single I-for-Si substitution in the top atomic plane of the Mo/Si-terminated tetragonal MoSi₂(110) slab, relaxed I position: off-site / RPBE on rescaled rev-vdW-DF2 geometries (remark: the same calculation in rev-vdW-DF2 missed its lab check on pure metals) / substitution energy of I for Si (I referenced to gas-phase HI minus ½ H₂, Si to solid Si): -0.42 eV / segregation energy ΔE_seg referenced to a like site 4.5 Å beneath the surface (negative values favour this site): -5.51 eV